Computed values

Task: estimate the HSE06 result for In₂SiSeS₂ in P1̄.
Answer: optical permittivity ε_opt 8.30, refractive index 2.88, birefringence magnitude 0.374, sub-bandgap reflectance 0.235 and clamped-ion polarisability 26.2 Å³ per formula unit